Calculations on a suspended (110)-oriented film, 0.68 nm in thickness, of cubic Ir (Fm-3m, cubic) (5 atomic layers, with 9.5 H atoms/nm² adsorbed in an ordered layer on the top face) with PBEsol on rescaled r²SCAN geometries (remark: functionals differ widely on its moments) yield a density of states at the Fermi energy per conductor atom of 1.63 states/(eV atom).
Calculations on randomly distributed Si_Ti substitutional defects in orthorhombic TiSi₂ (Cmcm, orthorhombic) (12.1 per 100 lattice sites, or 36% of the Ti sites) with r²SCAN on PBEsol geometries (remark: the lattice partly rebuilt itself on relaxing; not fully relaxed) yield a N(EF) of 0.32 states/(eV atom).
Calculations on a suspended (110)-oriented film, 0.21 nm in thickness, of cubic RhAl (Pm-3m, cubic) (1 atomic layer) with PBEsol on rescaled r²SCAN geometries yield a N(EF) of 1.19 states/(eV atom).
With PBEsol on rescaled r²SCAN geometries, we obtain for an isolated [110] wire in vacuum, 1.34 nm in diameter, of cubic NiSi₂ (Fm-3m, cubic) (41 atoms per repeat, as Ni14Si27) a N(EF) of 0.212 states/(eV atom).